DFT results

With r2SCAN, we obtain for a dilute Tl impurity in ζ-Fe2N-type V<sub>2</sub>C a Tl solution energy E<sub>sol</sub> of 5.08 eV, a dissolution energy of thallium at saturation of 5.08 eV and a volume change per Tl solute atom of 8.6 Å³.
With RPBE, we obtain for the (001) surface plane of Hf<sub>4</sub>N<sub>5</sub> (I4/m) (remark: on (001), next to Hf and N) a RPBE energy barrier for dissociative chemisorption of H<sub>2</sub>(g) of 0.56 eV, an E<sub>TS</sub> for H<sub>2</sub> dissociation in RPBE of 0.56 eV and a final-state energy E<sub>FS</sub> for H<sub>2</sub> dissociation (adjacent fragments, RPBE) of 0.11 eV.
Calculations on SnCdSbP (Cc) with G0W0@r2SCAN (with r2SCAN's spin-orbit coupling added) yield a theoretical smallest direct gap from G0W0 with spin-orbit coupling of 0.43 eV and a smallest vertical gap minus band gap by single-shot GW including spin-orbit effects of 0.00 eV.
With r2SCAN, we obtain for Lu7Y8RuO16(O2)8 (Cm) a formation energy from the elements of -3.01 eV atom⁻¹.
Calculations on Bi<sub>2</sub>WO<sub>10</sub>Te<sub>2</sub> (C2/c) with r2SCAN+rVV10 yield a calculated density of 7.93 g/cm³, an energy relative to competing phases of -10 meV atom⁻¹ and a cohesion energy of 4.73 eV atom⁻¹.
Calculations on P<sub>4</sub>O<sub>6</sub> (I-43m) with an optimally tuned hybrid yield a theoretical bandgap of 7.35 eV.
With r2SCAN, we obtain for Sc<sub>5</sub>As<sub>3</sub> (Pnma) a formation energy from the elements of -1.24 eV atom⁻¹.
Calculations on P<sub>i</sub> in Cd<sub>4</sub>TeSe<sub>3</sub> (P-43m) with r2SCAN+rVV10 yield a single-atom phosphorus binding energy in the host of -2.28 eV, a volume change on inserting one P atom of 27.5 Å³ and a difference in total cell magnetic moment (with minus without one interstitial P atom) of 1 Bohr magnetons.
With r2SCAN, we obtain for the (0001) surface of Zr2NbB6 (P6/mmm) (remark: on the Zr side of (0001), next to Zr) an E<sub>ads</sub>(dissociated H<sub>2</sub>, adjacent fragments, r2SCAN) of -2.40 eV.
Calculations on Zn<sub>4</sub>Cu<sub>2</sub>Sr<sub>9</sub>O<sub>14</sub> (C2/m) with HSE06 yield a theoretical minimum direct energy gap of 3.67 eV, a calculated density of 5.19 g/cm³ and an energy relative to competing phases of -12 meV atom⁻¹.
With r2SCAN+rVV10, we obtain for PdHg<sub>3</sub>Ag<sub>8</sub>Ge<sub>4</sub>Te<sub>8</sub>S<sub>8</sub> (C2) a calculated density of 6.24 g/cm³, an energy relative to competing phases of 84 meV atom⁻¹ and a cohesion energy of 3.06 eV atom⁻¹.
With r2SCAN, we obtain for the (10-11) surface plane of Fe<sub>3</sub>Zr<sub>2</sub>Ge (P6<sub>3</sub>/mmc) a surface formation energy of 2.29 J m⁻².
With r2SCAN, we obtain for α-Mg<sub>3</sub>N<sub>2</sub> an energy of the self-trapped hole level above the valence band maximum of 0.63 eV and an energy gain upon hole self-trapping of 0.13 eV.
With r2SCAN+rVV10, we obtain for N4S4O2 (P21/c) a compression modulus of 14 GPa.
Calculations on BaCl<sub>2</sub>O<sub>6</sub> (Fdd2) with HSE06 with spin-orbit coupling where it matters, over all directions yield a conduction-band effective mass of 4.54 m_e.
With r2SCAN, we obtain for the (20-21) surface of La3AgGeS7 (P63) a surface formation energy of 0.70 J m⁻².
With the study of a magnetic slab (r2SCAN), we obtain for Mn3Co4Ge (I4/mmm) a theoretical surface energy gap for the insulating spin direction of 0.00 eV.
With r2SCAN, we obtain for Zn<sub>2</sub>CdZr (P4/mmm) (without spin polarization) a formation energy from the elements of -0.21 eV atom⁻¹.
Calculations on the (110) surface of YAg2 (I4/mmm) with r2SCAN+rVV10 yield a surface formation energy of 1.24 J m⁻².
With r2SCAN, Reuss's bound at 300 K, we obtain for MgRuP (Pnma) a r2SCAN Reuss-averaged bulk modulus at 300 K of 150.0 GPa.
With r2SCAN+rVV10, we obtain for a neutral Se vacancy in In4AsSe3 (I4/mmm) (Se-rich) a formation enthalpy of 1.47 eV.
With r2SCAN+rVV10, we obtain for BiN<sub>9</sub> (R-3) a formation energy from the elements of 0.54 eV atom⁻¹.
Calculations on a (103) slab of HoRh2Si2 (#139) with r2SCAN yield a surface formation energy of 1.76 J m⁻².
With PBEsol, we obtain for Zr<sub>2</sub>As<sub>3</sub>Se (P4mm) a compression modulus of 120 GPa.